Q: What does RPBE give for PdPt (space group P4/mmm, tetragonal) (constrained to the FePd lattice)?
A: The N(E) within ~0.2 eV of E<sub>F</sub> is 1.686 states/eV per atom and the average v<sub>F</sub> is 3.598 10⁵ m/s.

Q: What does PBEsol give for ordered Sn<sub>0.625</sub>Si<sub>0.375</sub> (space group P3m1, trigonal) (under biaxial strain of -1.5% in the (0001) plane)?
A: The N(E) within ~0.2 eV of E<sub>F</sub> is 0.177 states/eV per atom, the ΔE vs. the undeformed cell is 4.217 meV atom⁻¹ and the average in-plane stress (tensile positive) is -1.606 GPa.

Task: estimate the rSCAN result for Co<sub>3</sub>MoRu<sub>3</sub>Ti (space group P4mm, tetragonal).
Answer: N(E) within ~0.2 eV of E<sub>F</sub> 1.095 states/eV per atom

Task: estimate the PBE result for AuCu3-type Pd<sub>3</sub>Sc.
Answer: N(E) within ~0.2 eV of E<sub>F</sub> 0.641 states/eV per atom, average v<sub>F</sub> 3.732 10⁵ m/s, G<sub>VRH</sub> 62.35 GPa, Young's modulus (Voigt–Reuss–Hill average) 163.9 GPa, elastic stiffness constant C<sub>11</sub> 200.1 GPa and elastic stiffness constant C<sub>12</sub> 120.4 GPa

Task: estimate the PBEsol result for SSeSnZn (space group P4/mmm, tetragonal) (constrained to the PbZnSSe lattice).
Answer: N(E) within ~0.2 eV of E<sub>F</sub> 0.233 states/eV per atom and average v<sub>F</sub> 8.039 10⁵ m/s

Task: estimate the r2SCAN result for CaH<sub>4</sub>Mg (space group P4/mmm, tetragonal).
Answer: N(E) within ~0.2 eV of E<sub>F</sub> 0.039 states/eV per atom, elastic stiffness constant C<sub>11</sub> 95.85 GPa, elastic stiffness constant C<sub>12</sub> 41.36 GPa, elastic stiffness constant C<sub>13</sub> 15.63 GPa, elastic stiffness constant C<sub>33</sub> 139.1 GPa and elastic stiffness constant C<sub>44</sub> -37.32 GPa

Task: estimate the r2SCAN+rVV10 result for ordered Ge<sub>0.5</sub>Si<sub>0.5</sub>SbCl (space group Pmm2, orthorhombic) (constrained to the GeSiAs<sub>2</sub>Cl<sub>2</sub> lattice) (remark: doubtful).
Answer: N(E) within ~0.2 eV of E<sub>F</sub> 0.402 states/eV per atom

Q: What does PW91 give for MgAgZn2 (space group Fm-3m) (at 4 GPa)?
A: The N(E) within ~0.2 eV of E<sub>F</sub> is 0.229 states/eV per atom and the average v<sub>F</sub> is 12.81 10⁵ m/s.